DFT results

Cl-terminated Ge(001)-(2×1) except at the reaction site, reaction C2H4(g) → C2H4* (addition to dangling bonds; one C atom bonds to each site) at the two atoms of one dimer (bare Ge and bare Ge), surface supercell of 2.56 nm² by r²SCAN+rVV10 -> zero-point energy correction to the activation energy from the adsorbed state -0.02 eV, ΔE<sub>ZPE</sub> of the TS with respect to the separated reactants 0.06 eV, change in the pre-reaction adsorption energy on including ZPE 0.08 eV, ZPE(product) − ZPE(separated reactants) 0.10 eV
α-cristobalite SiO2(101) with 4.9 single silanols per nm², reaction O-Zr(C5H5)(NMe2)(OH)* + H2O → O-Zr(C5H5)(OH)2* + HNMe2 (co-reactant's ligand exchange; following O-H* + ZrCp(NMe2)3 → O-Zr(C5H5)(NMe2)2* + HNMe2 and then O-Zr(C5H5)(NMe2)2* + H2O → O-Zr(C5H5)(NMe2)(OH)* + HNMe2; the grafted Zr is bonded to one O of the surface), 1.63 nm² cell by r²SCAN+rVV10 -> zero-point energy correction to the activation barrier from the adsorbed state -0.07 eV, change in zero-point energy from the separated reactants to the transition state 0.07 eV, vibrational zero-point contribution to the adsorption energy ΔE<sub>ads</sub> in the pre-reaction complex 0.13 eV, zero-point energy correction to the reaction energy (separated reactants to separated products) 0.08 eV
otherwise H-terminated Si(001)-(2×1) with rebonded SB steps, reaction CH3* + H* → CH4(g) (recombinative desorption) at the two atoms of the upper terrace's last dimer (Si-CH3 and Si-H), surface supercell of 4.73 nm² by r²SCAN+rVV10 (remark: a bare dimer is flat rather than buckled in some state) -> zero-point energy correction to the activation energy -0.09 eV, ZPE(separated products) − ZPE(initial state) 0.00 eV